- interstitial oxygen in amorphous InGaZnO4, at a site where it rests at charge 0 as a peroxide ion, with O bonded to Ga at 2.05 Å, and O bonded to In at 2.15 Å, In at 2.21 Å, In at 2.65 Å: r²SCAN (remark: a learned potential made the glass; not checked against measurements, and a related check on crystals missed; the RPA puts such levels lower in energy; one site in one model) (0/−2) thermodynamic transition level below the conduction band edge 0.60 eV